Simulation summary

Compound  Symmetry  Case  Method  Remark  Result
Cs3MnH5  I4/mcm, no. 140  -  r2SCAN  -  bulk modulus 13 GPa
AlB2-type manganese diboride  -  (11-23) slab  r2SCAN  -  surface energy γ 2.09 J/m2
KPt2Se3  R-3m  -  Boltzmann equation in r²SCAN  -  fraction of the phonon thermal conductivity carried by interband tunneling at 300 K (r2SCAN BTE) 3.76 %; highest-to-lowest directional ratio of lattice thermal conductivity κl at 300 K obtained by solving the BTE with r2SCAN force constants 6.29; lowest directional κL at 300 K (r2SCAN, phonon BTE) 0.64 W m⁻¹ K⁻¹; r2SCAN average phonon linewidth-to-frequency ratio at 300 K 1.3 %; r²SCAN-calculated mean κph at 300 K 2.91 W m⁻¹ K⁻¹
KBaCoF6  F-43m, no. 216  -  r²SCAN+U, of the electrons alone, at long wavelengths  -  optical anisotropy Δn 0.000; refractive index (RI) 1.550
Ti11O18  P1, no. 1  wavelength: 633, thickness: 10  r²SCAN, for the best-conducting or the mean polarisation  above a zero of ε1 at 0.11 eV that is too damped to count  ħω_p of the lowest plasmon (most conductive polarisation or polarisation average) 2.51 eV
CdSiN2  Pna21, no. 33  (210) slab  r2SCAN  may be polar  surface energy γ 1.88 J/m2
MnInSiO5  Pnnm, no. 58  -  r²SCAN+U  -  net magnetic moment μ 0.00 μ_B/atom
K5ThF9  Cmc21, no. 36  (010) slab  r²SCAN+rVV10  -  surface energy γ 0.47 J/m2
Fe6Ni5Rh  Cmmm, no. 65  -  r2SCAN  -  formation energy from the elements -0.10 eV atom⁻¹
Sr2TaNb4O9  P4/mmm, no. 123  -  r²SCAN+rVV10, from the optical spectrum  -  plasma frequency of the Drude term 3.05 eV
Zr5Ge2Te4  R-3m, no. 166  -  PBEsol  -  300 K nanowire resistivity for a square cross section 8 nm on a side 109.1 μΩ cm
Y2Ni12As7  P-6  -  r2SCAN  -  majority-minus-minority spin polarisation of the current 0.00 %; lowest plasma frequency ωp along any direction 1.35 eV; maximum plasma frequency over all directions 2.87 eV; resistivity–mean free path product 27.6 10⁻¹⁶ Ω m²; resistivity times electron mean free path along the axis where the product is smallest 14.5 10⁻¹⁶ Ω m²; highest ρλ among the transport axes 50.1 10⁻¹⁶ Ω m²